Calculations on Zr2Zn3 (space group P4/mbm, no. 127) with MACE-MPA-0 (machine-learned potential) (remark: without LO-TO splitting) yield a highest phonon wavenumber at q = 0 (without LO–TO splitting) of 212 cm^-1.
With SevenNet-0 (machine-learned potential), we obtain for PdNi5 (space group P-62m, no. 189) (remark: without LO-TO splitting) a highest phonon wavenumber at q = 0 (without LO–TO splitting) of 279 cm^-1.
With PET-OMAD-S (machine-learned potential), we obtain for LaPt2PdSi2 (space group P-3m1, no. 164) (remark: without LO-TO splitting) a highest phonon wavenumber at q = 0 (without LO–TO splitting) of 332 cm^-1.
Calculations on Au2In3 (space group P6_3/mmc, no. 194) with PBEsol (remark: without LO-TO splitting) yield a highest phonon wavenumber at q = 0 (without LO–TO splitting) of 143 cm^-1.
Calculations on Ta5WRu4 (space group P4/mmm, no. 123) with PET-OMAD-S (machine-learned potential) (remark: without LO-TO splitting) yield a highest phonon wavenumber at q = 0 (without LO–TO splitting) of 206 cm^-1.
Calculations on MgPb3S3Se (space group Cm, no. 8) with MACE-MPA-0 (machine-learned potential) (remark: without LO-TO splitting) yield a highest phonon wavenumber at q = 0 (without LO–TO splitting) of 231 cm^-1.
Calculations on CaMgIn (space group P-62m, no. 189) with PBEsol (remark: without LO-TO splitting) yield a highest phonon wavenumber at q = 0 (without LO–TO splitting) of 210 cm^-1.
With SevenNet-0 (machine-learned potential), we obtain for NiGe4 (space group P4/nbm, no. 125) (remark: without LO-TO splitting) a highest phonon wavenumber at q = 0 (without LO–TO splitting) of 224 cm^-1.
With PBEsol, we obtain for HfNb11 (space group Cmmm) (remark: without LO-TO splitting) a highest phonon wavenumber at q = 0 (without LO–TO splitting) of 212 cm^-1.
With PBEsol, we obtain for Cd4SnSe5 (space group I4/mmm, no. 139) (remark: without LO-TO splitting) a highest phonon wavenumber at q = 0 (without LO–TO splitting) of 165 cm^-1.
Calculations on In8TeS2Se5 (space group Pm) with rVV10 (remark: without LO-TO splitting) yield a highest phonon wavenumber at q = 0 (without LO–TO splitting) of 266 cm^-1.
Calculations on BiSb3SeTe5 (space group Cm, no. 8) with PET-OMAD-S+D3(BJ) (machine-learned potential) (remark: without LO-TO splitting) yield a highest phonon wavenumber at q = 0 (without LO–TO splitting) of 166 cm^-1.
With PBEsol, we obtain for SrGaSb (space group Pnma, no. 62) (remark: without LO-TO splitting) a highest phonon wavenumber at q = 0 (without LO–TO splitting) of 189 cm^-1.
With PBEsol, we obtain for W2Pt3Pd (space group Pmm2) (remark: without LO-TO splitting) a highest phonon wavenumber at q = 0 (without LO–TO splitting) of 212 cm^-1.
With r2SCAN, we obtain for IrCo2Ag (space group R-3m, no. 166) (remark: without LO-TO splitting) a highest phonon wavenumber at q = 0 (without LO–TO splitting) of 267 cm^-1.
With PBEsol, we obtain for Lu2ZrO5 (space group Cmcm, no. 63) (remark: without LO-TO splitting) a highest phonon wavenumber at q = 0 (without LO–TO splitting) of 711 cm^-1.
Calculations on Ag2GaBO4 (space group I-4, no. 82) with MACE-MPA-0 (machine-learned potential) (remark: without LO-TO splitting) yield a highest phonon wavenumber at q = 0 (without LO–TO splitting) of 819 cm^-1.
With SevenNet-0 (machine-learned potential), we obtain for TiRhAs (space group F-43m, no. 216) (remark: without LO-TO splitting) a highest phonon wavenumber at q = 0 (without LO–TO splitting) of 198 cm^-1.
Calculations on Nb5Mo (space group P4/mmm, no. 123) with MACE-MPA-0 (machine-learned potential) (remark: without LO-TO splitting) yield a highest phonon wavenumber at q = 0 (without LO–TO splitting) of 227 cm^-1.
With PET-OMat-S (machine-learned potential), we obtain for TaNb2W2Si10 (space group Fmmm) (remark: without LO-TO splitting) a highest phonon wavenumber at q = 0 (without LO–TO splitting) of 393 cm^-1.
With PET-OMat-S (machine-learned potential), we obtain for NaBeP (space group P4/nmm, no. 129) (remark: without LO-TO splitting) a highest phonon wavenumber at q = 0 (without LO–TO splitting) of 576 cm^-1.
With PBEsol, we obtain for La2Zr2O5Te2 (space group I4/mmm) (remark: without LO-TO splitting) a highest phonon wavenumber at q = 0 (without LO–TO splitting) of 800 cm^-1.
Calculations on Sr2Ni2Sn2N (space group C2/m, no. 12) with PBEsol (remark: without LO-TO splitting) yield a highest phonon wavenumber at q = 0 (without LO–TO splitting) of 872 cm^-1.
Calculations on YInI6 (space group C2, no. 5) with PET-OMAD-S+D3(BJ) (machine-learned potential) (remark: without LO-TO splitting) yield a highest phonon wavenumber at q = 0 (without LO–TO splitting) of 187 cm^-1.